We ran r²SCAN+rVV10 on CsCeHg2Br8 (P-1) and found that its shortest Hg–Br bond length is 2.54 Å, its shortest Ce–Br bond length is 2.88 Å and its shortest Cs–Br bond length is 3.63 Å. When the Ca-Zn-Ga compound Ca6Zn2Ga (Immm, No. 71) is calculated with r²SCAN, the shortest Zn–Zn distance is 2.51 Å, the shortest Ca–Zn bond length is 3.04 Å and the shortest Ca–Ga bond length is 3.25 Å. We ran r²SCAN+rVV10 on thallium plutonium tin chloride (TlPuSn2Cl8) (P-1, No. 2) and found that its shortest Sn–Cl bond length is 2.52 Å, its shortest Pu–Cl bond length is 2.72 Å and its shortest Tl–Cl bond length is 3.12 Å. We ran r²SCAN on terbium cobalt boride (TbCo12B6) (R-3m, No. 166) and found that its shortest Co–B bond length is 2.01 Å and its shortest Tb–B bond length is 3.00 Å. When CsNa2InBr6 (R3) is calculated with r²SCAN+rVV10, the shortest In–Br bond length is 2.71 Å, the shortest Na–Br bond length is 2.89 Å and the shortest Cs–Br bond length is 3.43 Å. When C8H8Br2O6 (P2_1/c, No. 14) is calculated with r²SCAN+rVV10, the shortest H–O bond length is 0.97 Å, the shortest C–H bond length is 1.08 Å, the shortest C–O bond length is 1.23 Å, the shortest C–C distance is 1.38 Å and the shortest C–Br bond length is 1.90 Å. When the Fe-Rh-Pt compound Fe2Rh4Pt3 (P-1, No. 2) is calculated with r²SCAN, the shortest Rh–Rh distance is 2.63 Å, the shortest Fe–Rh bond length is 2.65 Å, the shortest Pt–Pt distance is 2.65 Å and the shortest Fe–Pt bond length is 2.66 Å. When tantalum iron germanide (TaFeGe) (P4/nmm, No. 129) is calculated with r²SCAN, the shortest Fe–Ge bond length is 2.47 Å and the shortest Ta–Ge bond length is 2.66 Å. We ran r²SCAN on CrIr8 (I4/mmm) and found that its shortest Ir–Ir distance is 2.65 Å and its shortest Cr–Ir bond length is 2.68 Å. When barium bismuth telluride (Ba4BiTe3) (Pm-3m, No. 221) is calculated with r²SCAN+rVV10, the shortest Ba–Bi bond length is 3.52 Å and the shortest Ba–Te bond length is 3.52 Å. When La2SnO2Se3 (Pnma, No. 62) is calculated with r²SCAN, the shortest La–O bond length is 2.42 Å and the shortest Sn–Se bond length is 2.50 Å. We ran r²SCAN on Sc2TeSe (R-3m, No. 166) and found that its shortest Sc–Se bond length is 2.69 Å and its shortest Sc–Te bond length is 3.00 Å. We ran r²SCAN on rubidium potassium thallium fluoride (Rb2KTl3F6) (C2/m, No. 12) and found that its shortest K–F bond length is 2.59 Å, its shortest Tl–F bond length is 2.66 Å and its shortest Rb–F bond length is 2.78 Å. We ran r²SCAN+rVV10 on C14H14CuN4O8 (P-1, No. 2) and found that its shortest C–H bond length is 1.08 Å, its shortest C–O bond length is 1.23 Å, its shortest C–N bond length is 1.33 Å and its shortest Cu–O bond length is 1.93 Å. When diarsenic triselenide (As2Se3) (P-31c, No. 163) is calculated with r²SCAN+rVV10, the shortest As–Se bond length is 2.61 Å. We ran r²SCAN on the Rh-Zn-Al compound Rh3ZnAl2 (P4/mmm, No. 123) and found that its shortest Rh–Al bond length is 2.54 Å and its shortest Rh–Zn bond length is 2.60 Å. When praseodymium zinc germanide (Pr2Zn6Ge3) (P-62m, No. 189) is calculated with r²SCAN, the shortest Zn–Zn distance is 2.48 Å, the shortest Zn–Ge bond length is 2.51 Å and the shortest Pr–Ge bond length is 3.15 Å. When lutetium tungstate (Lu2W3O12) (C2/c, No. 15) is calculated with r²SCAN, the shortest W–O bond length is 1.75 Å and the shortest Lu–O bond length is 2.25 Å. When yttrium nickel germanide (YNiGe3) (I4mm, No. 107) is calculated with r²SCAN, the shortest Ni–Ge bond length is 2.28 Å and the shortest Y–Ge bond length is 3.13 Å. When the Sr-Cu-Zn compound SrCu2Zn (Pmmn, No. 59) is calculated with r²SCAN, the shortest Cu–Zn bond length is 2.48 Å and the shortest Sr–Cu bond length is 3.04 Å. When silver fluosilicate (Ag2SiF6) (C2/m, No. 12) is calculated with r²SCAN, the shortest Si–F bond length is 1.70 Å and the shortest Ag–F bond length is 2.41 Å. We ran r²SCAN+rVV10 on thallium zinc chromium selenide (Tl2Zn2CrSe4) (C2/m, No. 12) and found that its shortest Zn–Se bond length is 2.42 Å, its shortest Cr–Se bond length is 2.59 Å and its shortest Tl–Se bond length is 3.28 Å. When cobalt chromium telluride (CoCr4Te8) (P-3m1, No. 164) is calculated with r²SCAN, the shortest Co–Te bond length is 2.64 Å and the shortest Cr–Te bond length is 2.72 Å. When CuHgUI6 (C2) is calculated with r²SCAN+rVV10, the shortest Cu–I bond length is 2.55 Å, the shortest Hg–I bond length is 2.90 Å and the shortest U–I bond length is 3.05 Å.